{"formula": "Ni5SbO8", "sg": "Immm", "xc": "r2SCAN+U", "remark": "the magnetic order is undecided", "maximum local moment m_max [μB]": 1.68, "volume magnetization μ_0M [T]": 0.08, "energy of the lowest non-ferromagnetic order relative to the ferromagnetic state [meV per magnetic atom]": -73}
{"formula": "Cl₆Na₃V", "sg": "No. 14", "xc": "PBE", "maximum local moment m_max [μB]": 1.71, "volume magnetization μ_0M [T]": 0.10, "energy of the lowest non-ferromagnetic order relative to the ferromagnetic state [meV per magnetic atom]": 2}
{"formula": "GaGe₂La₂", "sg": "No. 38", "xc": "r2SCAN", "maximum local moment m_max [μB]": 0.16, "volume magnetization μ_0M [T]": 0.05, "abs((N_↑ − N_↓)/(N_↑ + N_↓)) at E_F [%]": 10, "energy of the lowest non-ferromagnetic order relative to the ferromagnetic state [meV per magnetic atom]": 0.0}
{"formula": "BBe₃Cr₂", "sg": "No. 194", "xc": "r2SCAN", "maximum local moment m_max [μB]": 1.21, "volume magnetization μ_0M [T]": 0.00, "abs((N_↑ − N_↓)/(N_↑ + N_↓)) at E_F [%]": 0.0, "energy of the lowest non-ferromagnetic order relative to the ferromagnetic state [meV per magnetic atom]": -12}